Computed values

formula; space group; theory; computed electronic band gap [eV]
HfO(ClO2)2; C2221; GW (G₀W₀@r2SCAN); 6.04